{"formula": "Hf0.5Zr0.5O2 with the monoclinic P21/c structure and 12.5% cationic substitution by Ce", "case": "in-plane lattice fixed to the polar phase's (001) plane at 0% biaxial strain, most stable orientation of this phase, one Hf14Zr14Ce4O64 special quasirandom structure", "xc": "r²SCAN+rVV10", "effective coordination number of O": 3.4, "mean bond length of O [Å]": 2.149}
{"formula": "gaseous Co(OSi(NH2)3)Cp", "xc": "ωB97M-V//ωB97X-D3(BJ)", "remark": "a ground state's spin is unsure", "ground-state spin multiplicity": 4}